{"formula": "Sr4LaFe4CrO15", "sg": "Cm", "xc": "r²SCAN", "net magnetic moment [μB per atom]": 0.54}
{"formula": "half-Heusler TiPdSn", "sg": "F-43m", "xc": "r²SCAN+rVV10", "volume [Å³ per atom]": 19.4}
{"formula": "copper vanadium molybdenum oxide Cu15VMo8O32", "sg": "P1, No. 1", "xc": "r²SCAN", "volume [Å³ per atom]": 14.0}
{"formula": "Ba6Al2O8(O2)", "sg": "I4/m", "xc": "r²SCAN", "net magnetic moment [μB per atom]": 0.00}
{"formula": "calcium europium indium nitride Ca2Eu2In2N", "sg": "I41/amd, No. 141", "case": "neutral N vacancy, N-rich regime", "xc": "r²SCAN", "formation energy [eV]": 2.76}
{"formula": "cubic calcium zirconium trioxide", "xc": "DD-r²SCANH with spin-orbit coupling", "excess of the least direct gap over the band gap by DD-r2SCANH [eV]": 0.40}
{"formula": "Ba8In8O19", "sg": "Cm", "xc": "HSE06 with spin-orbit coupling where it matters, at 300 K", "density-of-states mass of the electrons in HSE06 [mₑ]": 0.54}
{"formula": "intermetallic Mg4Ag5In (0001)", "sg": "R-3m, No. 166", "xc": "r²SCAN", "surface energy [J/m²]": 1.01}
{"formula": "magnesium hafnium iron nitride Mg15Hf48FeN16", "sg": "Fmm2, No. 42", "xc": "r²SCAN", "net magnetic moment [μB per atom]": 0.00}
{"formula": "yttrium scandium zirconium nitride YScZr8N10", "sg": "P4/m, No. 83", "case": "(001) surface, slab: large", "xc": "r²SCAN", "adsorption energy of O by r2SCAN [eV]": -1.556}
{"formula": "cesium zinc selenide Cs2ZnSe2", "sg": "Ibam, No. 72", "xc": "r²SCAN+rVV10", "formation energy [eV per atom]": -1.26}
{"formula": "Te2SO7 (120)", "sg": "Pmn21, No. 31", "xc": "r²SCAN+D4", "surface energy [J/m²]": 0.45}